First-principles data

Calculations on MnGaGe (P4/nmm) (FM) with LDA yield a computed bandgap energy of 0.00 eV.